Simulation summary

Compound  Space group  System  Functional  Result  measured
2H-WSe2  -  -4.5% (0001) biaxial strain, out-of-plane dimension fixed  PBE+D3(BJ)  frequency of the lowest Γ-point optical mode (negative values denote imaginary frequencies) 33.30 cm^-1; one-third of the trace of the high-frequency dielectric tensor 14.05; orientationally averaged refractive index in the long-wavelength limit 3.748  unstrained WSe2 (P63/mmc): refractive index = 4.5 (at 589 nm, only one index listed)
Ga8As7P  P3m1  -1.6% equibiaxial strain in (0001)  GFN1-xTB (tight binding)  frequency of the lowest Γ-point optical mode (negative values denote imaginary frequencies) 25.23 cm^-1  -
NiCoAl  F-43m  -  EAM (force field)  frequency of the lowest Γ-point optical mode (negative values denote imaginary frequencies) 203.5 cm^-1  -
O3-NaScO2  R-3m  +2.4% uniaxial strain along [0001], other dimensions held  GGA-PBE  frequency of the lowest Γ-point optical mode (negative values denote imaginary frequencies) 144.5 cm^-1  -